Computed values

LaSi in Cmcm; r2SCAN; theoretical density 5.37 g/cc; energy above the convex hull of competing phases -33 meV per atom; E$_{coh}$ 5.11 eV/atom; Fermi-level density of states 0.70 per eV per atom; vs measured: LaSi (orthorhombic, Pnma): density 5.386 g/cm³ (X-ray density)
NbSe$_{2}$/single-layer GeSe junction; r2SCAN+rVV10; unrelaxed W$_{sep}$ 0.388 J m⁻²; out-of-plane spacing between the 2D layer and the electrode 3.18 Å; contact work function 5.76 eV; change in vacuum level upon adsorption of the 2D material -0.624 eV
orthorhombic AlInN$_{2}$(110) [wurtzite (10-10)]/hexagonal CdS(10$\bar{1}$0); r2SCAN+rVV10; work of separation 0.913 J m⁻²; shortest interfacial contact distance 2.26 Å; interface dipole -0.967 eV
RuO$_{2}$(110)/single-layer BiOCl junction; r2SCAN+rVV10 (remark: the sheet didn't stay whole); unrelaxed W$_{sep}$ 0.540 J m⁻²; out-of-plane spacing between the 2D layer and the electrode 1.89 Å; contact work function 5.49 eV; change in vacuum level upon adsorption of the 2D material -0.322 eV
P63/mmc Co(10-11) on Aea2 Si2CN4(100); r2SCAN+rVV10 (remark: this method failed a lab check: work of separation); work of separation 1.82 J m⁻²
GaSi on a-ZrO$_{2}$; r2SCAN (remark: a learned potential made the glass); Φ$_{m}$ of the separated electrode 4.39 eV; rigid work of separation 1.52 J m⁻²
MoSTe on HfNI; r2SCAN+rVV10; interlayer binding energy 16.6 meV Å⁻²; d$_{interlayer}$ 3.91 Å; interface dipole 0.0347 eV
cubic Al(100)/hexagonal SrCuAs(10$\bar{1}$0); r2SCAN+rVV10; shortest interfacial contact distance 2.34 Å; interface dipole 0.761 eV
(110) N$_{2}$TaY surface in Pnma, #62; r2SCAN; E$_{vac}$ − E$_{F}$ 3.1 eV
monoclinic MoO$_{2}$(10$\bar{1}$)/HfO$_{2}$(210) [Pca2$_{1}$]; r2SCAN+rVV10; shortest interfacial contact distance 1.99 Å; interface dipole 1.85 eV
Fm-3m Au(111) on Cmc21 Si2N2O(010); r2SCAN+rVV10; shortest interfacial contact distance 2.22 Å; interface dipole -0.644 eV
interface of In$_{0.4375}$Al$_{0.5625}$As$_{0.4375}$P$_{0.5625}$ with InP, pseudomorphic on In$_{0.4375}$Al$_{0.5625}$As$_{0.4375}$P$_{0.5625}$(110); HSE06 + spin-orbit coupling; electron barrier from In$_{0.4375}$Al$_{0.5625}$As$_{0.4375}$P$_{0.5625}$ into InP -0.371 eV; hole barrier from In$_{0.4375}$Al$_{0.5625}$As$_{0.4375}$P$_{0.5625}$ into InP -0.239 eV; calculated band gap E$_{g}$ of In$_{0.4375}$Al$_{0.5625}$As$_{0.4375}$P$_{0.5625}$ 2.03 eV; calculated band gap E$_{g}$ of InP 1.42 eV